Simulation summary

Formula; Symmetry; System; Functional; Result
Nb5Ru; P4/mmm; (110) surface, 9.1 Å film; r2SCAN meta-GGA; "mean distance to the nearest neighbour 2.716 Å; distance between the film's outermost nuclei 6.866 Å; shortest distance between two atoms 2.547 Å"
Na2LiNb3Rh3In3; Imm2; -; HSE06 hybrid DFT; "shear modulus (Hill average) 62.01 GPa; Young's modulus (Hill average) 162.1 GPa; energy of mixing from LiNbRhIn and NaNbRhIn in the F-43m structure 4.761 meV/atom; Poisson's ratio (Hill average) 0.307; longitudinal speed of sound in a polycrystal 5.180 km/s; transverse speed of sound in a polycrystal 2.733 km/s"